An N atom (bonded to 3 C, and to Ru of the surface; one of 2 alike) of intact adsorbed 1,3-dimethylimidazol-2-ylidene on Ru(0001)-p(2×2)-O (θ = 1/4, hcp sites) (adsorbed at an areal density of 0.99/nm²) was studied in RPBE ΔSCF on r2SCAN+rVV10 geometries (remark: its lab check passed, but had no case like this; a bond of the surface opens), where its core-level N 1s binding energy (from the Fermi level, calibrated to one measured line) equals 400.52 eV. The reaction GaCl(g) → GaCl* (adsorption of a growth species) on unpassivated clean InN(11-20) surface (surface cell area 1.40 nm²) was studied in r2SCAN+rVV10 (remark: not checked against measurements), where its adsorption energy (negative if bound) equals -2.44 eV. w-Al₀.₆₇Sc₀.₃₃N:In with In at 2.08% of cation sites (σ = 0, Al₃₁Sc₁₆InN₄₈ SQS (one configuration), homogeneous P reversal, wurtzite → h-BN-like → inverted wurtzite) was studied in LDA (remark: not checked against measurements), where its switching barrier equals 51.9 meV per formula unit, its energy of the reversed state relative to the start, with the dopants left in place equals 5.7 meV per formula unit and its spontaneous polarization (half the charge switched along c) equals 109.4 μC/cm². Within PBEsol ΔSCF on r2SCAN+rVV10 geometries, a surface Al atom (bonded to 4 O; 2.4 Å below the adsorbate-free surface's top heavy atom) beside reacted TiCl4 (split into Cl3Ti (on Al and O) and Cl (on Al)) on pristine surface of amorphous Al₂O₃ (adsorbed at an areal density of 0.90/nm²) (remark: its lab check passed, but had no case like this; one small patch, and a learned potential made the glass; other products may be lower) is found to have a core-level Al 2p3/2 binding-energy shift (relative to the substrate's own line) of 0.39 eV. gaseous WH2Cl2 (name: dichlorodihydridotungsten) was studied in binary-encounter-Bethe (BEB) theory on Hartree-Fock orbitals with an ωB97M-V threshold (remark: not checked against measurements; Hartree-Fock's electronic state may differ from DFT's), where its electron-impact ionization rate coefficient (Maxwellian electrons, kT = 2 eV) equals 2.4e-16 m³/s, its electron-impact ionization rate coefficient (Maxwellian electrons, kT = 3 eV) equals 2.1e-15 m³/s, its electron-impact ionization rate coefficient (Maxwellian electrons, kT = 5 eV) equals 1.5e-14 m³/s and its electron-impact ionization rate coefficient (Maxwellian electrons, kT = 10 eV) equals 7.9e-14 m³/s. Iron at the aluminum position in aluminum nitride (AlN) (charge state 0, 5 unpaired spins) was studied in PBEsol (partly with r2SCAN force constants) + T-matrix (remark: not checked against measurements; leaves out scattering by the defect's spin or reorientation), where its resonant phonon-scattering frequency equals 5.5 THz. interstitial H in amorphous In-Ga-Zn oxide (In:Ga:Zn = 1:2:1) (charge -1, with H bonded to Ga at 1.60 Å, In at 2.08 Å, and 2.51 Å from the nearest O) was studied in r2SCAN (remark: a learned potential made the glass; this method's wavenumbers just missed their lab check), where its highest harmonic wavenumber of H equals 1808 cm-1 and its Bader charge of H equals -0.43 e. polar orthorhombic (Pca21) ZrO₂ with Mg on 3.12% of the cation sites and compensating vacancies on 1.56% of the O sites (biaxially strained (-2%) (001) film, single Zr₃₁MgO₆₃ SQS, coherent polarization reversal, O-crossing path through Pbcm (cation planes traversed)) was studied in r2SCAN (remark: the same calculation in r2SCAN+rVV10 missed its lab check; real films switch at far lower fields), where its intrinsic coercive field from the path's steepest slope (forward) equals 14.0 MV/cm and its intrinsic coercive field from the path's steepest slope (backward) equals 14.0 MV/cm. Within ωB97M-V//PBE0-D3(BJ), the gas-phase reaction NbI5 → NbI4 + I (remark: not checked against measurements; unsure, as CCSD(T) disagrees) is found to have a reaction enthalpy at 298 K of 93.7 kJ/mol. Within RPBE//rev-vdW-DF2, the H-transfer step from adsorbed CH₃CH₂CH₂CH₃ to the Ni(111) surface, CH₃CH₂CH₂CH₃* → CH₃CH₂CH₂CH₂* + H* (remark: not checked against measurements) is found to have a reaction energy (each species adsorbed separately) of 0.62 eV. Within HSE06 on r2SCAN geometries, a Zn atom (neighbours O at 1.97, 1.98, 2.01 and 2.02 Å; nearest metal Zn at 2.89 Å; 5.1 Å from the defect) at an O vacancy holding one H (charge 0; as H on metal; the missing O was bonded to 2 Ga and 1 Zn; nearest metals Ga at 1.9 Å, Zn at 2.5 Å, Ga at 2.7 Å, Zn at 3.1 Å and Zn at 3.2 Å) in amorphous oxide with a metal composition of In:Ga:Zn = 1:1:2 (remark: a learned potential made the glass; this form is never the stable one in HSE06) is found to have a net s spin on the atom (in its PAW sphere) of 0.004 electrons, a net p spin on the atom (in its PAW sphere) of 0.003 electrons and a net d spin on the atom (in its PAW sphere) of 0.001 electrons. Within r2SCAN+rVV10, a free-standing (110) film of 4 cation layers cut from rutile (P42/mnm) SnO2 (2×1 cell, with 2 × (O replaced by 2 F) on each face per 43 Å² cell) (remark: not checked against measurements) is found to have a mean cation Bader charge in cation layer 1 (counted from the surface, mean of both faces) of 2.64 e and a mean cation Bader charge in cation layer 2 (counted from the surface, mean of both faces) of 2.60 e.